optB88-vdW gives tetragonal Pd₅SnPb (space group No. 123) an electronic DOS in a window of about ±0.2 eV centered on the Fermi energy of 0.256 states/eV per atom.
hybrid DFT (HSE06) predicts that cubic yttrium monocarbide (YC) (space group No. 216) has an electronic DOS in a window of about ±0.2 eV centered on the Fermi energy of 0.860 states/eV per atom, an avg. Fermi velocity v_F of 4.220 10⁵ m/s and a structural energy difference relative to the Cmcm form of 616.6 meV per atom.
DFT (r2SCAN) gives monoclinic CoPd₃GeSi₃ (space group No. 6) an electronic DOS in a window of about ±0.2 eV centered on the Fermi energy of 0.260 states/eV per atom.
rVV10 predicts that tetragonal CaNi₂GeSi (space group No. 129) has an electronic DOS in a window of about ±0.2 eV centered on the Fermi energy of 0.560 states/eV per atom.
DFT (PBEsol) gives hexagonal CeAuGe (space group No. 186) (remark: doubtful: the average over energy may be far from the value at the Fermi level itself, and can even change the other way) an electronic DOS in a window of about ±0.2 eV centered on the Fermi energy of 2.691 states/eV per atom.
DFT-LDA gives tetragonal Ca₆Mg₂CN (space group No. 123) an electronic DOS in a window of about ±0.2 eV centered on the Fermi energy of 0.897 states/eV per atom.
HSE03 predicts that orthorhombic Mo₂Co₅Ru (space group No. 38) has an electronic DOS in a window of about ±0.2 eV centered on the Fermi energy of 0.515 states/eV per atom.
rSCAN gives hexagonal titanium diboride (uniaxial strain ∥ [11-20]: +3.6%) an electronic DOS in a window of about ±0.2 eV centered on the Fermi energy of 0.130 states/eV per atom.
optB88-vdW gives tetragonal Nb₂Fe₂In (space group No. 127) an electronic DOS in a window of about ±0.2 eV centered on the Fermi energy of 0.834 states/eV per atom.
DFT-LDA gives orthorhombic AgO₂F (space group No. 20) an electronic DOS in a window of about ±0.2 eV centered on the Fermi energy of 0.197 states/eV per atom.
WC predicts that CoCuSb (space group F-43m) has an electronic DOS in a window of about ±0.2 eV centered on the Fermi energy of 0.914 states/eV per atom and an avg. Fermi velocity v_F of 4.446 10⁵ m/s.
MS2 predicts that orthorhombic Nb₆Cr₂Sn (space group No. 44) (-1.5% isotropic strain within the (001) plane) has an electronic DOS in a window of about ±0.2 eV centered on the Fermi energy of 0.994 states/eV per atom.